Crystal; Case; Method; Remark; Shortest bond from adsorbate O to surface Zn [Å]; Shortest hydrogen bond (O-H···F, from the adsorbate's H to the acceptor) [Å]; Largest change in C-O bond length on adsorption [Å]; Largest change in O-H bond length on adsorption [Å]; Largest change in C-H bond length on adsorption [Å]
HCOOH adsorbed on fluorinated wurtzite ZnO(10-10), with 11.9 F per nm²; coverage 0.75 per nm², intact; r2SCAN+rVV10; "the surface is metastable, as it has a lower form; at best metastable, as a reacted form is lower in r2SCAN+rVV10"; 2.11; 1.55; -0.053; 0.036; -0.005